1. orthorhombic Mg$_4$N$_2$HF (space group Imma): HSE06 hybrid DFT density 2.731 g/cm^3, mean distance to the closest neighbouring atom 2.158 Å, a 6.273 Å, b-axis length 6.283 Å, cell length c 8.961 Å, average distance from F to its 6 nearest neighbors 2.384 Å
2. hexagonal PdPtAg$_7$ (space group P$\bar{6}$): r2SCAN meta-GGA density 11.51 g/cm^3, mean distance to the closest neighbouring atom 2.770 Å, a 7.879 Å, cell length c 2.835 Å, average distance from Pd to its 11 nearest neighbors 2.836 Å, average distance from Pt to its 11 nearest neighbors 2.839 Å
3. monoclinic CsSnBiI$_5$Br (space group Cc): DFT (PBEsol) density 5.074 g/cm^3, mean distance to the closest neighbouring atom 3.057 Å, a 7.885 Å, b-axis length 13.89 Å, cell length c 14.09 Å, conventional-cell β 94.88 deg
4. rhombohedral Mg$_3$ZnC$_4$N$_8$ (space group R$\bar{3}$m): HSE06 hybrid DFT density 2.849 g/cm^3, mean distance to the closest neighbouring atom 1.464 Å, a 6.543 Å, cell length c 14.07 Å, average distance from Mg to its 6 nearest neighbors 2.198 Å, average distance from Zn to its 6 nearest neighbors 2.202 Å
5. orthorhombic Ba$_4$Y$_4$Sb$_3$As (space group Amm2): r2SCAN meta-GGA density 5.290 g/cm^3, mean distance to the closest neighbouring atom 3.288 Å, a 6.878 Å, b-axis length 6.872 Å, cell length c 17.87 Å, average distance from As to its 4 nearest neighbors 3.075 Å
6. orthorhombic K$_8$Au$_4$P$_2$BiSb (space group Imm2): HSE06 hybrid DFT density 4.793 g/cm^3, mean distance to the closest neighbouring atom 2.943 Å, a 10.29 Å, b-axis length 13.20 Å, cell length c 7.619 Å, average distance from Bi to its 2 nearest neighbors 2.751 Å
7. rhombohedral Ca$_4$MgIn$_3$ (space group R$\bar{3}$m): r2SCAN meta-GGA density 3.823 g/cm^3, mean distance to the closest neighbouring atom 3.299 Å, a 5.454 Å, cell length c 26.76 Å, average distance from Ca to its 8 nearest neighbors 3.343 Å
8. rhombohedral Cd$_4$Al$_3$GaBi$_4$Te$_4$ (space group R3m): r2SCAN meta-GGA density 6.020 g/cm^3, mean distance to the closest neighbouring atom 2.734 Å, a 9.085 Å, cell length c 22.54 Å, average distance from Ga to its 4 nearest neighbors 2.744 Å, average distance from Al to its 4 nearest neighbors 2.738 Å